Compound	Symmetry	Case	Theory	Remark	Result
AgAlO2	P63/mmc	at 8 GPa	PBE+D3(BJ)	-	enthalpy relative to the I4mm phase -927.9 meV atom⁻¹
Ga2SeS	#164	-	r²SCAN+D3(BJ)	-	volume 23.1 Å³ per atom
Sr2HfZrO6	#25	with the lattice vectors of Sr2HfTiO6	PBE	doubtful	hole effective mass (harmonic mean over directions) 1.299 m_e
Si	Pm-3m	-	PW91	-	DOS within ~0.2 eV of E_F 0.432 states/eV per atom; average electron speed at the Fermi level 13.22 10⁵ m/s